Mg2GeSe4 (Fd-3m), +0.75% biaxial strain in the (001) plane by PET-OMat-S (machine-learned potential) → volume 24.0 Å³ per atom